[r²SCAN] monoclinic Ba2C in C2/m: E_form = 0.47 eV atom⁻¹
[r²SCAN] FePdAu2 in P4/mmm: volume = 15.7 Å³ per atom
[r2SCAN+U] LiBa4MnWTeO12 in P3m1: E_form = -2.59 eV atom⁻¹
[r2SCAN+rVV10] monoclinic PmP2O6Br in P21/c: volume = 18.2 Å³ per atom
[r²SCAN] GaAs3Se2 in Pm: net spin moment = 0.00 μB per atom
[HSE06] triclinic AgMnSe2O8 in P-1: net spin moment = 0.00 μB per atom
[r2SCAN+rVV10] tetragonal SnInSiSb in P4/nmm: volume = 27.0 Å³ per atom
[r2SCAN, harmonic] AlVO4-type AlPO4 in P-1: frequency of the lowest-lying optic mode at the Brillouin-zone centre (r²SCAN, imaginary taken as negative) = 113 cm^-1, highest Γ-point phonon frequency without LO-TO splitting (r2SCAN) = 1281 cm^-1, ω_min at cell-doubling q-points (r2SCAN, negative if imaginary) = 81 cm^-1, softest unstable phonon frequency calculated with the r2SCAN functional (negative, or 0 if there is none) = 0 cm^-1, highest lattice vibrational frequency from the r2SCAN meta-GGA = 1337 cm^-1, mean phonon wavenumber at the r²SCAN level = 556 cm^-1
[r2SCAN+rVV10] (001) tetragonal PbSrAs2 surface in I-42d (remark: perhaps lowered by a distortion): γ_surf = 0.30 J m-2
[r²SCAN] orthorhombic Cr2Si in Pmmn, no spin: ρ_calc = 6.24 g/cm³, cohesive energy Ec = 3.94 eV atom⁻¹, total DOS at the Fermi energy = 0.599 per eV per atom
[r²SCAN] tetragonal Co2AcSi2 in I4/mmm: ρ_calc = 7.58 g/cm³, cohesive energy Ec = 5.03 eV atom⁻¹, total DOS at the Fermi energy = 0.683 per eV per atom
[r²SCAN] trigonal Th4Sr2H13 in P3m1: incompressibility = 73 GPa